Rb2InAlF6 in P-1 was studied in r2SCAN+rVV10, where its volume equals 16.7 Å³ per atom.
BaO₅Te₂ in P2₁2₁2₁ was studied in r2SCAN meta-GGA, where its volume equals 18.0 Å³ per atom.
Li2ICl in Fd-3m was studied in r2SCAN+rVV10, where its volume equals 21.6 Å³ per atom.
Within r2SCAN+rVV10, matlockite-type SrBrF in P4/nmm is found to have a volume of 21.5 Å³ per atom.